First-principles data

We ran DFT-PBEsol on Ba₃Ti₂O₆ [I4/mmm] and found that its electronic DOS in a window of about ±0.4 eV centered on the Fermi energy is 0.435 states/eV per atom, its VRH shear modulus G is 54.70 GPa, its VRH-averaged elastic modulus E is 140.6 GPa, its stiffness matrix element C11 is 204.6 GPa, its stiffness matrix element C12 is 105.4 GPa and its stiffness matrix element C13 is 61.92 GPa.
We ran DFT (r2SCAN) on Pt₂Ni₄Al₅Ga [I4mm] (close dopant pair) and found that its shortest Ga–Ga distance is 2.812 angstrom.
We ran hybrid DFT (HSE06) on CsKPtTe2 [Imm2] and found that its calculated band gap is 1.65 eV.
When scandium incorporated on the titanium sublattice in B11 TiAg (substituted fraction x = 1/16) is calculated with optB88-vdW, the electronic DOS in a window of about ±0.4 eV centered on the Fermi energy is 0.586 states/eV per atom.
We ran rMS-RPBEl on tantalum incorporated on the titanium sublattice in Hf₂Nb₂TiC₅ [R3m] (substituted fraction x = 1/4) (remark: doubtful: it includes the strain energy of another functional's geometry) and found that its energy of substitution is 0.30 eV.
When the (100) surface plane of MnAu₂Ag [I4̄m2] (6.0-Å-thick slab) is calculated with HSEsol, the electronic DOS in a window of about ±0.2 eV centered on the Fermi energy is 0.324 states/eV per atom and the largest single-site spin moment (m_max) is 4.674 μB.
When the (001) surface plane of Ta₂RuPt [C2/m] (9.7-Å-thick slab) is calculated with HISS+SOC, the workfunction is 4.42 eV.
When In3Ga5P7As [Cm] is calculated with DFT-PBEsol (remark: doubtful: it relaxed to a cell whose proportions differ from the given one's by over 8%), the calculated largest energy gap near the Fermi level is 0.880 eV and the calculated highest occupied to lowest unoccupied eigenvalue gap is 0.880 eV.